crystal & space group & system & theory & remark & result \\
\hline
K2NiO2 & I4/mmm & (1 1 0) surface plane, 11.1 Å thick film & HSE06 & - & magnetic moment 0.40 μ_B/atom \\
AlP (aluminium phosphide) & P42/mnm & (0 0 1) surface plane, 11.7 Å thick film & r2SCAN & - & ionization energy 5.84 eV \\
Y6PdBi2 & P-62m & (10-10) surface plane, 21.7 Å thick film & r2SCAN & - & γ_surf 0.83 J/m2 \\
B3P2As & P3m1 & (11-20) surface plane, 4.9 Å thick film & PET-OMat-S (machine-learned potential) & - & γ_surf 1.68 J/m2 \\
Y6In2N & Fm-3m & (1 1 1) surface plane, 22.1 Å thick film & r2SCAN & - & E_vac − EF 3.58 eV \\
NaYTl2Cl6 & R-3 & - & PBEsol & - & theoretical direct gap Eg,dir 4.005 eV \\
Ti2Fe & I4/mmm & (1 1 0) surface plane, 8.3 Å thick film & HSE06 & doubtful: it includes the strain energy of another functional's geometry & γ_surf 2.30 J/m2 \\
LaYSc2Zn2In2 & P-4m2 & - & r2SCAN & - & Debye characteristic temperature from elastic data 259.9 K \\
CaPd12Sn3 & P4/mmm & substitutional Au on the Pd site (site 2 of 5), Au doping level: 8.33% & r2SCAN+SOC & - & average DOS within approximately ±0.4 eV of the Fermi level 0.331 states/eV per atom \\
NbV2Ga2 & C2/m & - & PBEsol & - & formation energy per atom -0.23 eV atom⁻¹ \\
CaAg2Cu9 & C2/m & neutral Ag-site vacancy, pure-element reservoirs, 36-atom supercell & MACE-MPA-0 (machine-learned potential) & - & formation energy E_f 1.24 eV \\
SrAgBi & P63mc & (11-20) surface plane, 7.3 Å thick film & HISS & - & theoretical direct gap Eg,dir 0.470 eV \\
Cs2IrOCl5 & Cmcm & (0 0 1) surface plane, 17.3 Å thick film & HSE06 & - & γ_surf 0.07 J/m2 \\
LuAu4 & I4/m & (1 0 1) surface plane, 10.5 Å thick film & r2SCAN & - & γ_surf 1.33 J/m2 \\
Ti2Cl3Br3 & P-62m & neutral Ti-site vacancy, cell size N_atoms = 24 & optB88-vdW & doubtful & theoretical max. energy gap near EF 0.733 eV \\
ScCu5Ga6Si & P1 & dopants far apart & r2SCAN+D3(BJ)-ATM+SOC & doubtful: it includes the strain energy of another functional's geometry & E(pair) − E(isolated defects) -0.047 eV \\
W3Mo4 & C2/m & (1 1 0) surface plane, 12.9 Å thick film & r2SCAN & - & average DOS within approximately ±0.2 eV of the Fermi level 0.626 states/eV per atom \\
RuPdPtO6 & P312 & - & rVV10 & - & average DOS within approximately ±0.4 eV of the Fermi level 0.430 states/eV per atom; spin polarization near the Fermi level -71.68 %; G_VRH 40.20 GPa; Young's modulus E in the Hill approximation 103.0 GPa; ω_max(Γ) of the simulation cell 551.4 cm⁻¹; maximum local spin moment 1.188 Bohr magnetons \\
Fe4Se3S3 & R32 & - & LDA & - & average DOS within approximately ±0.4 eV of the Fermi level 0.842 states/eV per atom; spin polarization near the Fermi level -19.83 %; maximum local spin moment 0.597 Bohr magnetons \\
Ga5AlP4Sb2 & Pmm2 & neutral Ga-site vacancy (site 2 of 3), pure-element reservoirs, 48-atom supercell & HSE06 & doubtful: it includes the strain energy of another functional's geometry & formation energy E_f 3.21 eV \\
Be2CuGaS4 & I-42m & substitutional Sn on the Ga site, substituted fraction x = 1/4 & PBEsol & - & substitutional energy 2.18 eV \\
VPt2S4Te2 & P-1 & - & PBEsol+DMFT & - & largest long-lived d-shell local moment in the paramagnetic state 1.597 Bohr magnetons; max. instantaneous d moment 2.239 Bohr magnetons \\
Hf3S & I-4 & - & HSE06 & - & formation energy per atom -0.73 eV atom⁻¹ \\
LaYBi & P4/nmm & (100) surface, 6.9 Å film & r2SCAN & - & average DOS within approximately ±0.2 eV of the Fermi level 1.486 states/eV per atom \\